compound	space group	system	method	formation enthalpy [eV/atom]	experimental value
cubic Bi1 La1	No. 225	-	r2SCAN+rVV10	-1.3	formation enthalpy -53 kcal/mol (NaCl type)
triclinic Ge1 Li2 Na4 S2 Sb1	No. 1	-	vdW-DF3-opt2	-0.8	-
hexagonal Li4 Pd3 Pt1	No. 187	-	DFT (r2SCAN)	-0.5	-
rhombohedral Fe1 O2 Pd1	No. 166	-	r2SCAN+U	-1.2	-
monoclinic Li5 O5 Sb1	No. 12	-	DFT (r2SCAN)	-2.0	-
orthorhombic O8 Ti3 Zr1	No. 21	-	hybrid DFT (HSE06)	-3.3	-
rhombohedral B2 Bi1 Zr2	No. 166	-	rev-vdW-DF2	-0.6	-
orthorhombic Ga9 V4 Zn1	No. 65	-	DFT (r2SCAN)	-0.3	-
AsP	Cmc21	-	r2SCAN+D4	0.0	-
trigonal S1 Se1 W1	No. 164	-	r2SCAN+rVV10	-0.7	-
Pb4Lu2O7	P-42m	-	DFT (r2SCAN)	-2.1	-
orthorhombic B4 Ir2 Rh3 Sr2	No. 69	-	DFT (r2SCAN)	-0.7	-
Ho5YN4	P-3m1	-	DFT (r2SCAN)	-1.6	-
monoclinic As1 N4 Sr4	No. 5	-	r2SCAN+rVV10	-0.8	-
cubic Al1 Be4 Fe1	No. 216	-	DFT (LDA)	-0.2	-
cubic Li1 S4 Sb2	No. 227	-	r2SCAN+rVV10	-0.5	-
ZnB2Se4	I-42m	-	r2SCAN+rVV10	-0.2	-
cubic Be1 Co2 O4	No. 227	-	HSEsol	-1.8	-
Li2Al2Sb2O9	P-3c1	no spin	DFT (r2SCAN)	-2.3	-
monoclinic Cu1 Li1 O2	No. 14	-	r2SCAN+U	-1.2	-
hexagonal Fe3 Ga2 Sn1	No. 187	-	DFT (r2SCAN)	-0.1	-
monoclinic O5 P2	No. 15	-	DFT (r2SCAN)	-2.0	P4O10 (phase not stated): formation enthalpy -2984 kJ/mol (298 K)
monoclinic Hf1 O8 V3	No. 7	-	r2SCAN+U	-2.8	-
orthorhombic Al1 Fe1 H2 O4	No. 31	-	r2SCAN+rVV10	-2.0	-